At the r2SCAN meta-GGA level, H at an interstitial site in cobalt (Co) (space group #225) (supercell size: 108 sites) shows a magnetic moment of H of 0.02 μB.